Simulation summary

gaseous Cu(nacnac)(CNMe), name: (N,N'-dimethyl-2,4-pentanediiminato)(methyl isocyanide)copper
functional: ωB97M-V without VV10//ωB97X-D3(BJ)
remark: not checked against measurements
rotationally averaged electronic polarisability in the static limit: 25.9 Å^3

gaseous Co(acac)(C4H6), name: (acetylacetonato)(butadiene)cobalt
functional: ωB97M-V without VV10//ωB97X-D3(BJ)
remark: not checked against measurements; spin-contaminated
rotationally averaged electronic polarisability in the static limit: 22.1 Å^3